| formula | space group | method | result |
|---|---|---|---|
| orthorhombic MgPa2O6 | Immm | r²SCAN+U | density 8.72 g/cm³ |
| rhombohedral La2N | R-3m | DFT-r2SCAN | density 6.07 g/cm³; cohesive energy 5.23 eV/atom; states at Fermi level 0.479 per eV per atom |